First-principles data

Calculations on the reaction O-Zr(C5H5)(NMe2)2* + NH3 → O-Zr(NH2)(NMe2)2* + CpH (co-reactant's ligand exchange; following O-H* + ZrCp(NMe2)3 → O-Zr(C5H5)(NMe2)2* + HNMe2; the grafted Zr is bonded to one O of the surface) on α-cristobalite SiO2(101) surface with 4.9 single silanol groups/nm² (1.63 nm² cell) with HSE06-D3(BJ)//r2SCAN+rVV10 (remark: not checked against measurements) yield a pre-reaction adsorption energy (negative = energetically favorable) of -0.67 eV, a net energy change from isolated reactants to isolated products of 1.13 eV, an energy of the separated products relative to the separated reactants for the best site identified of 1.06 eV, a relative energy of the adsorbed product state before desorption (separated reactants = 0) of 0.57 eV and a desorption energy of the gas-phase product of 0.56 eV.